Simulation summary

compound & space group & method & result \\
\hline
Cs2HgPdCl6 & Fm-3m & r2SCAN+rVV10 & maximum magnetic moment on an individual atom 0.79 Bohr magnetons; magnetization 0.00 T; modulus of the electron spin polarization P(E_F) 0.0 %; energy gain of the FM state over the most stable alternative spin configuration -54 meV per magnetic atom \\
CoIBr & Cc & r2SCAN+U+rVV10 & maximum magnetic moment on an individual atom 2.56 Bohr magnetons; magnetization 0.00 T; energy gain of the FM state over the most stable alternative spin configuration -29 meV per magnetic atom \\